| Formula | Symmetry | measured | Method | Enthalpy of formation [eV per atom] |
|---|---|---|---|---|
| PbI2Cl2 | C2/c, monoclinic | - | r²SCAN+rVV10 | -0.55 |
| Sb2O3 | Fd-3m | formation enthalpy = -344.3 kcal/mol for Sb4O6 (senarmontite, 298 K) | r²SCAN+rVV10 | -1.45 |
| Ca2CoRu3B4 | P-4m2 | - | r2SCAN meta-GGA | -0.38 |
| Ba3ScB9O18 | P6_3/m, hexagonal | - | r2SCAN meta-GGA | -2.92 |
| NdNiRu | Imma, orthorhombic | - | r2SCAN meta-GGA | -0.24 |
| Fe8O9 | P1, triclinic | - | HSE06 hybrid DFT | -1.56 |
| AsTe | Fm-3m, cubic | - | r²SCAN+rVV10 | 0.12 |
| CuCdF4 | P21/c | - | r²SCAN+U | -2.16 |
| Zn8Te7S | P-42m, tetragonal | - | r²SCAN+rVV10 | -0.57 |
| Co3Zn2Ge2 | R-3m, rhombohedral | - | r2SCAN meta-GGA | -0.01 |
| Ra4Hf3O10 | I4/mmm, tetragonal | - | r2SCAN meta-GGA | -3.46 |
| chromium dinitride | P6_3/mmc, hexagonal | - | r2SCAN meta-GGA | -0.35 |
| Ag3Au3In | P6_3/m, hexagonal | - | r2SCAN meta-GGA | -0.08 |
| stannite Ag2CdGeSe4 | I-42m, tetragonal | - | r2SCAN meta-GGA | -0.36 |
| kesterite Cu2ZnGeS4 | I-4 | - | r²SCAN+rVV10 | -0.57 |
| Ba2MgSeO6 | Fm-3m | - | r2SCAN meta-GGA | -2.23 |